formula	space group	method	remark	E_mix (ref. Nb2CN and Nb2SiN, both P4/mmm) [meV atom⁻¹]
tetragonal Nb4SiCN2	No. 139	DFT-r2SCAN	doubtful: the cell and its end members may not have kept one structure	109.1